the gas-phase reaction InCp + HF → InF + CpH was studied in PBE0-D3(BJ) (remark: not checked against measurements), where its ΔrH(298 K) equals 16.8 kJ/mol and its reaction entropy change at 298 K, 1 bar equals 24 J/(mol K).
the gas-phase reaction Sn(tBu)(NMe2)3 + HF → SnF(NMe2)3 + isobutane was studied in CCSD(T)//PBE0-D3(BJ) (remark: not checked against measurements), where its ΔrH(298 K) equals -82.6 kJ/mol.
Within r²SCAN+rVV10//PBE0-D3(BJ), the gas-phase reaction Al(N(CH3)2)Cl2 → Al(CH3NCH2)Cl2 + H (remark: not checked against measurements) is found to have a heat of reaction, ΔH, at 298 K of 364.5 kJ/mol.
the gas-phase reaction NiCp2 + H2O → NiCp(OH) + CpH was studied in ωB97M(2)//PBE0-D3(BJ) (remark: not checked against measurements), where its ΔrH(298 K) equals 124.8 kJ/mol.
the gas-phase reaction Al(Me-amd)(CH3)2 → Al(CH3NC(CH3)NCH2)(CH3)2 + H (Me-amd: N,N'-dimethylacetamidinate) was studied in r²SCAN-D4//PBE0-D3(BJ) (remark: not checked against measurements), where its heat of reaction, ΔH, at 298 K equals 341.5 kJ/mol.
Within r²SCAN-D4//ωB97X-D3(BJ), the gas-phase abstraction reaction of TaI₅ with SiCl₃ to give TaI₄ and SiCl₃I (remark: the same calculation in ωB97M-V missed its lab check on transition metals' reaction enthalpies; strong spin-orbit coupling is left out) is found to have a reaction enthalpy ΔHr (298 K) of -108.7 kJ/mol.
the gas-phase reaction HCl → Cl + H was studied in optB88-vdW//PBE0-D3(BJ) (remark: not checked against measurements), where its heat of reaction, ΔH, at 298 K equals 428.4 kJ/mol.
the gas-phase reaction HfCl3(NHiPr) → HfHCl3 + HN=CMe2 was studied in r²SCAN-D4//PBE0-D3(BJ) (remark: not checked against measurements), where its ΔrH(298 K) equals 216.2 kJ/mol.
Within PBE0-D3(BJ), the gas-phase reaction HfI4 + H2S → HfI3(SH) + HI (remark: not checked against measurements) is found to have a ΔrH(298 K) of 50.0 kJ/mol and a reaction entropy change at 298 K, 1 bar of 25 J/(mol K).
the gas-phase reaction SiH2(NMe2)2 + HF → SiH2F(NMe2) + HNMe2 was studied in PBE0-D3(BJ) (remark: not checked against measurements), where its ΔrH(298 K) equals -78.4 kJ/mol and its reaction entropy change at 298 K, 1 bar equals 28 J/(mol K).
the gas-phase reaction Hf(N(CH3)2)3Cp + Si(OH)(NH2)3 → Hf(OSi(NH2)3)(N(CH3)2)3 + CpH (second reactant: a molecular model of a silanol on nitride; surface modeled: silicon nitride) was studied in PBE0-D3(BJ)//ωB97X-D3(BJ) (remark: not checked against measurements; the new group bends back onto the metal, which a surface may not allow), where its reaction enthalpy ΔHr (298 K) equals -11.9 kJ/mol.
Within ωB97M-V//PBE0-D3(BJ), the gas-phase reaction PH2Cl → PH + HCl (remark: not checked against measurements) is found to have a ΔrH(298 K) of 227.6 kJ/mol, a Gibbs free energy of reaction at 298 K and 1 bar of 190 kJ/mol, a Gibbs free energy of reaction at 500 K and 1 bar of 164 kJ/mol and a Gibbs free energy of reaction at 700 K and 1 bar of 137 kJ/mol.
Within CCSD(T)//ωB97X-D3(BJ), the gas-phase reaction SiCl(CH3)3 + Si(CH3)(OSiH3)3 → Si(CH3)4 + SiCl(OSiH3)3 (second reactant: a molecular model of a methyl; surface modeled: a low-k organosilicate) (remark: not checked against measurements) is found to have a reaction enthalpy ΔHr (298 K) of 18.9 kJ/mol.
the gas-phase reaction Te(NEt2)2 + NH3 → Te(NH2)(NEt2) + HNEt2 was studied in r²SCAN-D4//PBE0-D3(BJ) (remark: not checked against measurements), where its ΔrH(298 K) equals 5.0 kJ/mol.
the gas-phase reaction Mo(NtBu)2(NMe2)2 + HF → Mo(NtBu)2F(NMe2) + HNMe2 was studied in ωB97M(2)//PBE0-D3(BJ) (remark: not checked against measurements), where its ΔrH(298 K) equals -55.3 kJ/mol.
Within ωB97M-V//PBE0-D3(BJ), the gas-phase reaction Se(NiPr2)2 → SeH(NiPr2) + iPrN=CMe2 (remark: not checked against measurements) is found to have a ΔrH(298 K) of 21.8 kJ/mol, a Gibbs free energy of reaction at 298 K and 1 bar of -41 kJ/mol, a Gibbs free energy of reaction at 500 K and 1 bar of -85 kJ/mol and a Gibbs free energy of reaction at 700 K and 1 bar of -128 kJ/mol.